Nb2Mo5 (space group Fmmm), +2% uniaxial strain along [100] by CHGNet 0.3.0 (machine-learned potential) → energy relative to the unstrained cell 2.274 meV/atom, uniaxial stress, positive in tension 2.136 GPa
Pb4S5Sb2Te2 (space group R-3m, no. 166), uniaxially strained by -1.6% along [1-100] by vdW-DF-cx → energy relative to the unstrained cell 1.402 meV/atom, uniaxial stress, positive in tension -1.006 GPa
ordered In0.5Ga0.5N (space group P3m1, no. 156), biaxially strained by -0.75% in the (0001) plane by GFN1-xTB (tight binding) → energy relative to the unstrained cell 0.843 meV/atom, mean in-plane stress, positive in tension -1.226 GPa
AlGa3O6 (space group Cm), +1.5% biaxial strain in the (001) plane by DFT-PBEsol → energy relative to the unstrained cell 4.506 meV/atom, mean in-plane stress, positive in tension 5.010 GPa
TiNbCo4 (space group F-43m), -0.75% biaxial strain in the (001) plane by SevenNet-l3i5 (machine-learned potential) → energy relative to the unstrained cell 0.988 meV/atom, mean in-plane stress, positive in tension -1.694 GPa
Sn2ZrTiO6 (space group Pmm2), -1.5% uniaxial strain along [010] by DFT-r2SCAN → energy relative to the unstrained cell 1.295 meV/atom, uniaxial stress, positive in tension -1.971 GPa
Cd5Ga3 (space group Pmmm, no. 47), biaxially strained by +3% in the (010) plane by PET-MAD-S 1.6 (machine-learned potential) → energy relative to the unstrained cell 6.111 meV/atom, mean in-plane stress, positive in tension 1.420 GPa
BiSb3SeTe5 (space group Cm, no. 8), biaxially strained by -2% in the (001) plane by PET-MAD-S 1.6+D3(BJ) (machine-learned potential) → energy relative to the unstrained cell 5.464 meV/atom, mean in-plane stress, positive in tension -1.401 GPa
AgLiNa6S4 (space group C2/m, no. 12), biaxially strained by +1% in the (010) plane by PET-OMat-S (machine-learned potential) → energy relative to the unstrained cell 0.807 meV/atom, mean in-plane stress, positive in tension 0.540 GPa
demicheleite-(Cl) (bismuth sulfochloride) (space group Pnma, no. 62), uniaxially strained by +4.5% along [001] by optB88-vdW → energy relative to the unstrained cell 1.400 meV/atom, uniaxial stress, positive in tension 0.325 GPa
Ga2AlP3 (space group P3m1), -1.2% biaxial strain in the (0001) plane by DFT-PBEsol → energy relative to the unstrained cell 3.600 meV/atom, mean in-plane stress, positive in tension -2.421 GPa
BST50 (space group P4/mmm, no. 123), uniaxially strained by -0.8% along [110] by rigid-ion Morse (force field) → energy relative to the unstrained cell 0.610 meV/atom, uniaxial stress, positive in tension -1.989 GPa